Computed values

According to rev-vdW-DF2, MoCp adsorbed on Mo(111) has a shortest bond from adsorbate Mo to surface Mo of 2.57 angstrom, a longest Mo-C bond length in the adsorbate of 2.37 angstrom and a C-C bond length of the adsorbed species of 1.43 angstrom.